Calculated properties

crystal & case & method & remark & lowest Hirshfeld spin population among the nitrogen atoms & highest nitrogen atomic spin population (Hirshfeld) & lowest Hirshfeld group spin population ρs(CH) & max. Hirshfeld spin population per CH group \\
\hline
gaseous tBu-dad⁺ & doublet, cation of: 1,4-di-tert-butyl-1,4-diazabutadiene & ωB97X-D3(BJ) & the ion is at best metastable & -0.02 & 0.68 & 0.08 & 0.09 \\